{"formula": "bare W(110) slab", "case": "reaction HfI4 → HfI3* + I* at a full inhibitor layer of aniline (bound by aniline → C6H6N* + ½ H2; 2.7 per nm²), less one molecule per cell,, A = 1.48 nm², P = 10 Pa", "xc": "transition-state theory on rev-vdW-DF2//r2SCAN+rVV10", "remark": "not checked against measurements; other bonds change too; with estimated vibrations", "log10 of the net rate per site in s⁻¹ at 150 °C, ignoring competing reactions": 3.9, "log10 of the net rate per site in s⁻¹ at 250 °C, ignoring competing reactions": 3.9, "log10 of the net rate per site in s⁻¹ at 350 °C, ignoring competing reactions": 3.9}
{"formula": "amorphous HfO2 film surface with an areal OH density of 6.7/nm²", "case": "reaction [C6H6N]* + Hf(NO3)4 → NO3* + [C6H6N]Hf(NO3)3 at a full inhibitor layer of aniline (bound by aniline + OH* → C6H6N* + H2O; 4.2 per nm²), less one molecule per cell,, A = 1.19 nm², P = 10 Pa", "xc": "transition-state theory on HSE06-D3(BJ)//r2SCAN+rVV10", "remark": "not checked against measurements; from a constrained structure, not a true saddle; in the adsorbed product the ligand only bridges to the surface; one patch of a glass that a learned potential made; with estimated vibrations", "log10 of the net rate per site in s⁻¹ at 150 °C, ignoring competing reactions": -8.3, "log10 of the net rate per site in s⁻¹ at 250 °C, ignoring competing reactions": -7.4, "log10 of the net rate per site in s⁻¹ at 350 °C, ignoring competing reactions": -6.8}
{"formula": "bare Cu(111) slab", "case": "reaction Ru(tmm)(CO)3 → Ru(tmm)(CO)2* + CO* (Ru(tmm)(CO)3 = tricarbonyl(trimethylenemethane)ruthenium) at a full inhibitor layer of 1,3-dimethylimidazol-2-ylidene (bound by IMe → C5H7N2* + ½ H2; 3.4 per nm²), A = 1.48 nm², P = 10 Pa", "xc": "transition-state theory on r2SCAN+rVV10", "remark": "not checked against measurements; an unconfirmed saddle; with estimated vibrations", "log10 of the net rate per site in s⁻¹ at 150 °C, ignoring competing reactions": -16.6, "log10 of the net rate per site in s⁻¹ at 250 °C, ignoring competing reactions": -13.6, "log10 of the net rate per site in s⁻¹ at 350 °C, ignoring competing reactions": -11.7}
{"formula": "bare Ru(0001) slab", "case": "reaction Ru(EtCp)2 → C14H17Ru* + H* (by C-H scission; Ru(EtCp)2 = bis(ethylcyclopentadienyl)ruthenium) at a full inhibitor layer of FC6H4NH2 (bound by FC6H4NH2 → C6H5NF* + ½ H2; 2.5 per nm²), less one molecule per cell,, A = 1.57 nm², P = 10 Pa", "xc": "transition-state theory on rev-vdW-DF2//r2SCAN+rVV10", "remark": "not checked against measurements; assumes that the H is carried off; with estimated vibrations", "log10 of the net rate per site in s⁻¹ at 150 °C, ignoring competing reactions": 3.4, "log10 of the net rate per site in s⁻¹ at 250 °C, ignoring competing reactions": 2.4, "log10 of the net rate per site in s⁻¹ at 350 °C, ignoring competing reactions": 1.8}
{"formula": "amorphous SiO2 with 4.1 OH per nm² after the reaction O-H* + CoCp2 → O-Co(C5H5)* + CpH", "case": "reaction Co(C5H5)* + H2 → CoH(C5H5)* + H* (with that H on an atom that held the fragment), A = 1.45 nm², P = 10 Pa", "xc": "transition-state theory on HSE06-D3(BJ)//r2SCAN+rVV10", "remark": "not checked against measurements; a spin crossing wasn't calculated; an unconfirmed saddle; one patch of a glass that a learned potential made; the precursor's own reaction is doubtful; the product can fall back, so it assumes a further step that takes 1 s; the slab has a lower form; with estimated vibrations", "log10 of the net rate per site in s⁻¹ at 150 °C, ignoring competing reactions": -21.8, "log10 of the net rate per site in s⁻¹ at 250 °C, ignoring competing reactions": -20.1, "log10 of the net rate per site in s⁻¹ at 350 °C, ignoring competing reactions": -18.9, "log10 of the net rate per site in s⁻¹ at 450 °C, ignoring competing reactions": -18.1}
{"formula": "TiN(111) slab with F adatoms filling all the positions that would continue the N sublattice", "case": "reaction F* + HfCp(NMe2)3 → NMe2* + Hf(C5H5)F(NMe2)2 (HfCp(NMe2)3 = (cyclopentadienyl)tris(dimethylamido)hafnium), A = 0.93 nm², P = 10 Pa", "xc": "transition-state theory on rev-vdW-DF2//r2SCAN+rVV10", "remark": "this method missed its lab check on sticking probabilities; a lower path may exist; a structure isn't fully relaxed; crowded by its periodic images", "log10 of the net rate per site in s⁻¹ at 150 °C, ignoring competing reactions": -31.3, "log10 of the net rate per site in s⁻¹ at 250 °C, ignoring competing reactions": -26.4, "log10 of the net rate per site in s⁻¹ at 350 °C, ignoring competing reactions": -23.1, "log10 of the net rate per site in s⁻¹ at 450 °C, ignoring competing reactions": -20.7}